Q: What does transition-state theory on ωB97M-V//r²SCAN+rVV10 give for the reaction [CHO2]* + HfCp(NMe2)3 → NMe2* + [CHO2]Hf(C5H5)(NMe2)2* (HfCp(NMe2)3 = (cyclopentadienyl)tris(dimethylamido)hafnium) at a full inhibitor layer of HCOOH (bound by HCOOH + OH* → CHO2* + H2O; 6.7 per nm²), less one molecule per cell, on amorphous HfO2 with 6.7 OH per nm² (1.19 nm² cell, gas at 10 Pa) (remark: not checked against measurements; from a constrained structure, not a true saddle; one patch of a glass that a learned potential made; the product can fall back, so it assumes a further step that takes 1 s; the top may be a constrained point on the way into the layer; with estimated vibrations)?
A: The log10(net TOF / s⁻¹) at 150 °C, without competing reactions is -4.0, the log10(net TOF / s⁻¹) at 250 °C, without competing reactions is -7.1 and the log10(net TOF / s⁻¹) at 350 °C, without competing reactions is -9.2.

Q: What does transition-state theory on HSE06-D3(BJ)//r²SCAN+rVV10 give for the reaction Mo(CO)6 → Mo(CO)5* + CO at a full inhibitor layer of hexafluoroacetylacetone (enol) (bound by Hhfac + NH2* → C5HO2F6* + NH3; 1.7 per nm²), less one molecule per cell, on a-Si3N4 slab terminated by NH2 (4.3 nm⁻²) and NH (4.3 nm⁻²) (surface cell area 1.16 nm², p = 10 Pa) (remark: not checked against measurements; its edge-sharing tetrahedra may be unusually reactive; one patch of a glass that a learned potential made; the slab has a lower form; with estimated vibrations)?
A: The log10(net TOF / s⁻¹) at 150 °C, without competing reactions is -10.9, the log10(net TOF / s⁻¹) at 250 °C, without competing reactions is -8.9 and the log10(net TOF / s⁻¹) at 350 °C, without competing reactions is -7.5.

Task: estimate the transition-state theory on rev-vdW-DF2//r²SCAN+rVV10 result for the reaction MoO2Cl2 → MoO2Cl2* (between the inhibitors) at a full inhibitor layer of butyltrihydroxysilane (bound by Si(nBu)(OH)3 → SiC4H11O3* + ½ H2; 5.6 per nm²), less one molecule per cell, on clean TiN(100) (surface cell area 1.78 nm², p = 10 Pa) (remark: not checked against measurements; from a constrained structure, not a true saddle; the product can fall back, so it assumes a further step that takes 1 s; the top may be a constrained point on the way into the layer; with estimated vibrations).
Answer: log10(net TOF / s⁻¹) at 250 °C, without competing reactions -5.1, log10(net TOF / s⁻¹) at 400 °C, without competing reactions -7.2 and log10(net TOF / s⁻¹) at 550 °C, without competing reactions -8.4

Task: estimate the transition-state theory on rev-vdW-DF2//r²SCAN+rVV10 result for the reaction Ru(EtCp)(dmpd) → C14H19Ru* + H* (by C-H scission; Ru(EtCp)(dmpd) = (2,4-dimethylpentadienyl)(ethylcyclopentadienyl)ruthenium) at a full inhibitor layer of butanal (bound by butanal → C4H7O* + ½ H2; 3.8 per nm²) on bare (0001) face of ruthenium (surface cell area 1.57 nm², p = 10 Pa) (remark: not checked against measurements; assumes that the H is carried off; with estimated vibrations).
Answer: log10(net TOF / s⁻¹) at 150 °C, without competing reactions -9.1, log10(net TOF / s⁻¹) at 250 °C, without competing reactions -7.6 and log10(net TOF / s⁻¹) at 350 °C, without competing reactions -6.5